Task: estimate the r2SCAN result for the (101) surface of zinc gallium tin nitride (ZnGa2SnN4) (P-42m) (remark: may be polar).
Answer: surface energy 1.9 J m-2

Q: What does r2SCAN give for the (10-13) surface of yttrium vanadium boride (YVB4) (P6/mmm)?
A: The surface energy is 2.5 J m-2.

Q: What does r2SCAN+U give for the (02-21) surface of lanthanum bismuth iron oxide (LaBiFe2O6) (R3)?
A: The surface energy is 1.1 J m-2.

Q: What does PBEsol give for the (100) surface of strontium gallium thorium nitride (SrGa4ThN6) (Cm) (remark: may be polar)?
A: The surface energy is 1.3 J m-2.

Q: What does r2SCAN give for the (1-10) surface of GePO3N (P1) (remark: may be polar)?
A: The surface energy is 1.4 J m-2.

Q: What does r2SCAN+rVV10 give for the (111) surface of Y4CoSc3W4O24 (Cc) (without spin polarization) (remark: may be polar)?
A: The surface energy is 1.7 J m-2.

Task: estimate the r2SCAN+rVV10 result for the (001) surface of GeSe2 (germanium diselenide) (Fdd2).
Answer: surface energy 0.3 J m-2

Task: estimate the r2SCAN result for the (210) surface of zinc hafnium nitride (ZnHfN2) (Pna2_1) (remark: perhaps lowered by a distortion).
Answer: surface energy 1.8 J m-2

Task: estimate the r2SCAN result for the (100) surface of CdZnI4 (I41cd).
Answer: surface energy 0.1 J m-2

Task: estimate the r2SCAN+D4 result for the (10-13) surface of Li2Te (lithium telluride) (P6_3/mmc) (remark: perhaps lowered by a distortion).
Answer: surface energy 0.3 J m-2

Q: What does r2SCAN give for the (01-12) surface of aluminum silicide (Al3Si2) (R-3m)?
A: The surface energy is 0.8 J m-2.

Task: estimate the r2SCAN result for the (10-17) surface of CaSn(BO3)2 (R-3).
Answer: surface energy 1.1 J m-2

Task: estimate the r2SCAN+rVV10 result for the (010) surface of stibiotantalite (TaSbO4).
Answer: surface energy 1.2 J m-2

Task: estimate the r2SCAN result for the (001) surface of zinc antimonide (ZnSb2) (P4_12_12).
Answer: surface energy 0.3 J m-2

Task: estimate the r2SCAN result for the (331) surface of scandium gold silicide (ScAuSi) (F-43m) (remark: may be polar).
Answer: surface energy 1.0 J m-2

Q: What does r2SCAN give for the (100) surface of barium molybdenum oxide (Ba2MoO5) (P4mm)?
A: The surface energy is 0.6 J m-2.

Q: What does PBEsol give for the (111) surface of molybdenum beryllium silicide (MoBeSi) (Fdd2)?
A: The surface energy is 2.2 J m-2.

Task: estimate the r2SCAN result for the (11-20) surface of zinc beryllium selenide (ZnBe2Se3) (P3m1).
Answer: surface energy 0.4 J m-2

Q: What does r2SCAN give for the (10-17) surface of lutetium magnesium gallium oxide (LuMgGaO4) (R3m) (remark: may be polar)?
A: The surface energy is 1.6 J m-2.

Task: estimate the r2SCAN result for the (11-20) surface of TaWAs2 (P-6m2).
Answer: surface energy 1.4 J m-2

Task: estimate the r2SCAN result for the (010) surface of Al3SiP2ON7 (Pm).
Answer: surface energy 2.4 J m-2

Q: What does r2SCAN+rVV10 give for the (01-1) surface of NbSbF10 (P-1)?
A: The surface energy is 0.1 J m-2.

Q: What does r2SCAN give for the (211) surface of magnesium nickel oxide (MgNi2O4) (Fd-3m)?
A: The surface energy is 1.4 J m-2.

Task: estimate the r2SCAN+rVV10 result for the (102) surface of lithium copper silver antimonide (Li4CuAgSb2) (I-42d).
Answer: surface energy 0.7 J m-2